DFT results

1. Y$_{6}$FeAs$_{2}$ (P$\bar{6}$2m, #189): HSE06 net magnetization 0.1 Bohr magnetons per atom
2. Mg$_{6}$Pd$_{8}$ZnCd (Cmmm, #65): r2SCAN mass density 7.822 g/cm³, average nearest-neighbor distance 2.715 Å, a-axis length 6.037 Å, b 13.71 Å, c 6.028 Å, mean Pd-site bond distance (CN = 12) 2.830 Å
3. TiTaO4 (I41/a), at 20 GPa: r2SCAN a-axis length 4.834 Å, c 9.801 Å, mass density 8.491 g/cm³, average nearest-neighbor distance 1.934 Å, mean Ti-site bond distance (CN = 8) 2.161 Å
4. palladium ditelluride (P$\bar{3}$m1, #164), strained +1.5% in shear between [0001] and [1$\bar{1}$00]: r2SCAN near-Fermi-level density of states (DOS, window half-width ≈ 0.2 eV) 0.466 states/eV per atom, ⟨v$_{F}$⟩ 6.254 10⁵ m/s, strain energy 0.276 meV per atom, σ$_{shear}$ 0.164 GPa
5. Cu$_{2}$PbS$_{2}$Te (Imm2, #44), at 1 GPa: HSE06 calculated E$_{g}$ 0.0 eV
6. Ir$_{5}$Ag (P4/mmm, #123): r2SCAN near-Fermi-level density of states (DOS, window half-width ≈ 0.2 eV) 0.860 states/eV per atom
7. PbZnTe$_{2}$ (R3m, #160), (0001) biaxial strain, ε$_{∥}$ = +2%, ε$_{⊥}$ = 0: LDA lowest optical phonon frequency at Γ (imaginary shown as negative) 24.18 cm^-1
8. BaAg2IrF8 (P2/m): PBEsol near-Fermi-level density of states (DOS, window half-width ≈ 0.4 eV) 0.501 states/eV per atom, spin polarization around the Fermi energy -33.03 %, largest local spin magnetic moment μ$_{spin}$ 0.573 μB